DFT results

1. intermetallic Y3CuZn2Al3 (space group P-62m): HSE06 average volume per atom 20 Å³ per atom